Calculated properties

Task: estimate the HSE06@PBE result for a (11-20)-oriented surface of rhombohedral PbCdSSe (space group R3m) (t_film = 4.1 Å).
Answer: EA 3.0 eV

Q: What does PBE give for a (11-20)-oriented surface of rhombohedral InBP2 (space group R3m) (t_film = 5.4 Å)?
A: The EA is 4.0 eV.

Task: estimate the r2SCAN result for a (110)-oriented surface of tetragonal Mg2SSe (space group P4/mmm) (t_film = 10.6 Å).
Answer: EA 2.7 eV

Task: estimate the PBE result for a (10-10)-oriented surface of trigonal Sr2MgH6 (space group P-3m1) (t_film = 18.7 Å).
Answer: EA 1.1 eV

Task: estimate the r2SCAN+rVV10 result for a (010)-oriented surface of monoclinic AgGaSSe (space group Cc) (t_film = 4.1 Å).
Answer: EA 3.6 eV

Task: estimate the PBE+D3(BJ) result for a sheet of SnGeSSe3 (space group Cm) (4 layers) (remark: doubtful).
Answer: EA 5.8 eV

Q: What does PBE give for a (110)-oriented surface of diamond (C) (film thickness: 8.8 Å, termination: H)?
A: The EA is 1.0 eV.

Q: What does WC give for a (100)-oriented surface of tetragonal GaPO4 (space group I-4) (t_film = 7.4 Å)?
A: The EA is 5.4 eV.